Computed values

Cs2RbAs (space group P63/mmc) by r2SCAN+rVV10 => one-dimensional r.m.s. amplitude of vibration of cesium atoms at 0 K 0.057 angstrom, one-dimensional r.m.s. amplitude of vibration of rubidium atoms at 0 K 0.066 angstrom, one-dimensional r.m.s. amplitude of vibration of arsenic atoms at 0 K 0.057 angstrom
hexagonal B2Ti, free carriers (electrons) by r2SCAN+SOC (remark: The undoped crystal's own electrons and holes change the coefficient by 10 μV/K or more up to 10²¹ per cm³ at 300 K, up to 10²¹ at 600 K and up to 10²¹ at 900 K, and the second set's often at heavier doping and lower temperature too. Those values hang on the overlap, and on giving electrons and holes the same relaxation time. r2SCAN can close a real gap) => thermopower S with 1e+18 carriers/cm³ at 600 K -35 μV/K, thermopower S with 1e+19 carriers/cm³ at 600 K -35 μV/K, thermopower S with 1e+20 carriers/cm³ at 600 K -35 μV/K, thermopower S with 1e+21 carriers/cm³ at 600 K -33 μV/K
Mg3ZnS4 (space group P-43m), electrons by HSE06+SOC => thermopower S with 1e+18 carriers/cm³ at 300 K -318 μV/K, thermopower S with 1e+19 carriers/cm³ at 300 K -139 μV/K, thermopower S with 1e+20 carriers/cm³ at 300 K -37 μV/K
Nb6Zn7 (space group R-3m) by r²SCAN => Tc (μ* = 0.10) 0.00 K, Tc (μ* = 0.16) 0.00 K
Zn2NiSeO6 (space group C2/c), at 600 K by r2SCAN+U => lattice thermal conductivity κL in the a direction 4.3 W/(m K), phonon thermal conductivity along b 5.7 W/(m K), lattice part of the thermal conductivity along c 6.2 W/(m K)
BeHgS2 (space group Cm, no. 8) by r²SCAN (remark: signs depend on the cell's orientation) => piezoelectric coefficient e31 -0.02 C/m², piezoelectric coefficient e32 -0.17 C/m², piezoelectric coefficient e33 0.17 C/m², piezoelectric coefficient e35 -0.28 C/m²
CrO7SbY2 (space group Imma, no. 74), at 300 K by r2SCAN+U => median mean free path of heat-carrying phonons 36 nm, median group speed of heat-conducting phonon modes 3.9 km/s, median relaxation time τ of the heat carriers 5.8 ps
Ba3CaSe4 (space group Cmmm), holes by HSE06+SOC => thermopower S with 1e+18 carriers/cm³ at 600 K 622 μV/K, thermopower S with 1e+19 carriers/cm³ at 600 K 425 μV/K, thermopower S with 1e+20 carriers/cm³ at 600 K 237 μV/K, thermopower S with 1e+21 carriers/cm³ at 600 K 102 μV/K